Formula, Symmetry, Functional, Result, experiment
HfV2Ru5Ge2, #166, r2SCAN, ρ_calc 11.01 g/cm3; formation energy ΔEcp relative to the most competing phases 22 meV per atom; atomization energy per atom 5.98 eV atom⁻¹; density of states at the Fermi level 0.44 per eV per atom, -
ScZrPo2Te2, #10, r²SCAN+rVV10, ρ_calc 7.05 g/cm3; atomization energy per atom 4.30 eV atom⁻¹; density of states at the Fermi level 0.351 per eV per atom, -
Ba2IrGa, #164, r2SCAN, ρ_calc 7.02 g/cm3; atomization energy per atom 3.99 eV atom⁻¹; density of states at the Fermi level 0.635 per eV per atom, -
Ba4B2ON4, #12, r2SCAN, ρ_calc 4.79 g/cm3; formation energy ΔEcp relative to the most competing phases 105 meV per atom; atomization energy per atom 5.27 eV atom⁻¹, Ba4B2ON4 (orthorhombic): density = 5.081 g/cm³ (calculated from X-ray cell)